Computed values

Formula  Symmetry  Case  Method  Result
GaMn4Hf5  P4/mmm  (110) slab, 6.7 Å film  BLYP  density of states within about 0.2 eV of the Fermi level 1.196 states/eV per atom; spin polarisation near the Fermi level -50.63 %; largest spin moment on one atom 2.646 μB
Pt3Ti2S5Se5  Cm  -  HISS  calculated smallest direct gap 1.160 eV